ReW₂O₉ (No. 65), neutral oxygen vacancy defect (site 2 of 4), 24-atom host supercell
functional: DFT (PBEsol)
DOS within ~0.4 eV of E_F: 0.318 states/eV per atom

SnSi3C4 (P-43m), Bi substituting for Sn, 1 in 8
functional: r2SCAN meta-GGA
a-axis length: 4.533 Å
doped-site bond distance d_avg, averaged over the 4 nearest neighbours: 2.158 Å
change in average atomic volume: 0.488 %

Cu3Ti-type SnCu₃(1 0 0) surface, 4.3 Å thick film
functional: PBEsol+D3(BJ)
DOS within ~0.2 eV of E_F: 0.510 states/eV per atom

Sc2InAl2N5 (R3m), neutral In vacancy, 40-atom cell, from the pure elements
functional: DFT (PBEsol)
formation enthalpy: 4.19 eV

SnSi₅Ge₅C (No. 6)
functional: r2SCAN meta-GGA
DOS within ~0.4 eV of E_F: 0.090 states/eV per atom

HgYCsS₃ (No. 63)
functional: MACE-MPA-0 (machine-learned potential)
θ_D^el: 195.4 K

CdGeI₄ (No. 6), sheet, layer count 3
functional: PBE+D3
conduction band minimum below the vacuum level: 3.97 eV

zinc-blende GaAs (F-43m), neutral As-on-Ga antisite, 32-atom cell
functional: PBE0@PBE
calculated widest band gap in the vicinity of the Fermi level: 1.093 eV
calculated energy gap between occupied and unoccupied states: 1.093 eV
experimental value: undoped GaAs (ZnS type, F-43m): band gap = 1.35 eV (298 K)

Si₂CGe(0 1 0) surface (No. 8), 6.8 Å thick film
functional: DFT (PBEsol)
conduction band minimum below the vacuum level: 4.71 eV

SnGeO₄(0 0 1) surface (No. 14), 5.1 Å thick film
functional: DFT (PBEsol)
conduction band minimum below the vacuum level: 6.33 eV

AlInAsSb(112̄0) surface (No. 156), 6.4 Å thick film
functional: DFT (PBE)
ionization potential: 4.81 eV

SnGe₃Si₂N₈ (No. 6), neutral nitrogen vacancy defect (site 2 of 8), 28-atom host supercell
functional: r2SCAN meta-GGA
total spin magnetic moment of the cell: 0.958 Bohr magnetons
maximum local spin moment: 0.082 Bohr magnetons